Simulation summary

The initial uptake of MoO2Cl2 after the inhibitor butyl(dimethylamino)dimethylsilane (100 Pa; a layer with a one-molecule gap in each cell wherever it stays) on clean Mo(110) surface versus an a-SiO$_2$ surface with 4.1 OH groups per nm² (precursor pressure at the surface 10 Pa) was studied in transition-state theory on r²SCAN+rVV10 (no better than guessing on published processes) (remark: this method missed its lab check on sticking probabilities; first steps on ideal surfaces, not a film's selectivity; one patch of a glass that a learned potential made; the slab has a lower form; this approach missed its lab check on selectivity; uptake on Mo(110) is rough; uptake on SiO2 may be too high), where its lg of the substrate-to-substrate uptake rate ratio, Mo(110) divided by SiO$_2$, T = 250 °C equals 5.2 and its lg of the substrate-to-substrate uptake rate ratio, Mo(110) divided by SiO$_2$, T = 400 °C equals 5.1.